compound & symmetry & system & method & share of the lattice thermal conductivity that is tunnelling between modes at 300 K by the Boltzmann equation in a learned potential [%] & share of the heat-carrying phonons' scattering that is by four-phonon collisions at 300 K by the Boltzmann equation in a learned potential [%] & free path beyond which half of the heat is carried at 300 K by the Boltzmann equation in a learned potential [nm] & lattice thermal conductivity along a at 300 K by the Boltzmann equation in a learned potential [W/(m K)] & lattice thermal conductivity along b at 300 K by the Boltzmann equation in a learned potential [W/(m K)] & lattice thermal conductivity along c at 300 K by the Boltzmann equation in a learned potential [W/(m K)] \\
\hline
LiCaAlSb2 & P3m1 & temperature: 300, grain: 50 & Boltzmann equation in PET-MAD, on a structure that the potential relaxed and DFT didn't & 0.83 & 8.1 & 42.6 & 6.34 & 6.34 & 4.27 \\
ZnMg3S4 & P-43m & temperature: 300 & Boltzmann equation in PET-MAD, on a structure that the potential relaxed and DFT didn't & 1.48 & 8.3 & 93.0 & 20.97 & 20.97 & 20.97 \\
AgCu2P6 & P2_1/c & temperature: 300 & Boltzmann equation in PET-MAD, on a structure that the potential relaxed and DFT didn't & 35.00 & 19.0 & 3.8 & 0.75 & 0.71 & 0.81 \\
ZnBe2S3 & Cc & temperature: 300 & Boltzmann equation in PET-MAD, on a structure that the potential relaxed and DFT didn't & 0.80 & 4.6 & 202.0 & 20.49 & 17.74 & 21.54 \\
GaAg2RbCs2S4 & P2_1/c & temperature: 300 & Boltzmann equation in PET-MAD, on a structure that the potential relaxed and DFT didn't & 50.69 & 13.1 & 4.5 & 0.30 & 0.29 & 0.22 \\
PdMgO3 & R-3 & temperature: 300 & Boltzmann equation in PET-MAD, on a structure that the potential relaxed and DFT didn't & 1.17 & 4.5 & 69.6 & 22.40 & 22.40 & 16.03 \\
Sn8Ge & P1 & temperature: 300 & Boltzmann equation in PET-MAD, on a structure that the potential relaxed and DFT didn't & 1.41 & 11.4 & 272.4 & 6.94 & 6.87 & 6.66 \\
LiAg3Mn2O6 & C2/m & temperature: 300, grain: 50 & Boltzmann equation in PET-OMat, on a structure that the potential relaxed and DFT didn't & 1.75 & 12.7 & 49.1 & 12.84 & 13.64 & 20.84 \\